[LAK] AsIn2Sb (space group P-4m2, #115) (remark: doubtful: it includes the strain energy of another functional's geometry): alloy formation enthalpy from the F-43m parent compounds InAs and InSb = 28.62 meV per atom
[DFT-LDA] AsIn4Sb3 (space group P-43m, #215) (remark: doubtful: it includes the strain energy of another functional's geometry): alloy formation enthalpy from the F-43m parent compounds InAs and InSb = 15.03 meV per atom